First-principles data

formula  symmetry  system  functional  remark  result
Ta  Im-3m  step along [1-10] on the (110) surface, unreconstructed, one layer high, from the vicinal (5 5 -2) surface with terraces 8.2 Å wide, for the Ta atom with 9 neighbours within 3.41 Å  GGA-PBEsol  -  outward displacement from the bulk site (normal to the vicinal surface) -0.15 Å; mean change in its bond lengths from the bulk -2.1 %; centre of its occupied d states (relative to the Fermi level) -1.55 eV
amorphous SiO2 with 4.1 OH per nm²  -  trimethylaluminium adsorbed on a full inhibitor layer of acetic acid (bound by AcOH + OH* → C2H3O2* + H2O; 3.4 per nm²), 1.45 nm² cell  HSE06-D3(BJ)//r2SCAN+rVV10  not checked against measurements; one patch of a glass that a learned potential made; the slab has a lower form  molecular adsorption energy (negative if bound) -1.18 eV
Si-doped polar orthorhombic ZrO2 (Pca2₁) with Si on 3.12% of cation sites  -  stress-free, one quasi-random Zr31SiO64 cell, uniform polarization reversal with the polar and spacer layers swapping roles  LDA  the same calculation in r2SCAN+rVV10 missed its lab check; real films switch at far lower fields  intrinsic coercive field from the path's steepest slope (forward) 8.1 MV/cm; intrinsic coercive field from the path's steepest slope (backward) 8.1 MV/cm
amorphous In-Ga-Zn-O (In:Ga:Zn = 3:2:1)  -  In atom (neighbours O at 2.11, 2.13, 2.15, 2.21, 2.22 and 2.37 Å; nearest metal Ga at 3.05 Å; 4.21 Å from the defect) at interstitial H (charge 0; as H on metal; nearest metals Zn at 1.7 Å, Ga at 2.5 Å, In at 2.8 Å, Ga at 2.9 Å and In at 2.9 Å)  LAK on r2SCAN geometries  a learned potential made the glass; this form is never the stable one in HSE06  net s spin on the atom (in its PAW sphere) -0.002 electrons; net p spin on the atom (in its PAW sphere) -0.001 electrons; net d spin on the atom (in its PAW sphere) 0.001 electrons
amorphous In-Ga-Zn oxide (In:Ga:Zn = 2:2:1)  -  In atom (bonded to 5 O at 2.11 to 2.30 Å), defect-free, quenched sample 8  LAK on r2SCAN geometries  such values missed their lab check, which had only other elements; a learned potential made the glass  quadrupole coupling C_Q of ¹¹⁵In 260 MHz
Hf0.5Zr0.5O2, polar orthorhombic phase (Pca21)  -  (101) film at +2% biaxial strain, one quasi-random Hf16Zr16O64 cell, single domain, axis 1 the long one and 3 along the polarization as counted from fluorite  LDA  not checked against measurements  piezoelectric constant d33,f of a clamped film (along its normal) -2.07 pm/V
a-InGaZnO4 (low density, 4.75 g/cc)  -  O atom (bonded to 1 In, 1 Ga and 2 Zn; 2.73 Å from the defect) at an O vacancy holding one H (charge +1; as H on metal; the missing O was bonded to 1 In, 2 Ga and 1 Zn; nearest metals Ga at 1.9 Å, Ga at 2.2 Å, In at 2.3 Å, Zn at 2.5 Å and Ga at 3.0 Å)  HSE06 on r2SCAN geometries  such values missed their lab check; a learned potential made the glass  quadrupole coupling C_Q of ¹⁷O -2.10 MHz
H2O/Ir(211)  -  -  r2SCAN+rVV10//rev-vdW-DF2  the same calculation in rev-vdW-DF2 missed its lab check on binding energies  harmonic free energy of adsorption at 10 Pa (200 °C) 0.16 eV; harmonic free energy of adsorption at 10 Pa (300 °C) 0.36 eV; harmonic free energy of adsorption at 10 Pa (400 °C) 0.56 eV